Simulation summary

Crystal & Space group & System & Functional & Computed energy gap [eV] \\
\hline
LiMg$_{2}$Ag & Fm$\bar{3}$m & [111] axis strained uniaxially by +0.75% & PW91 & 0.0 \\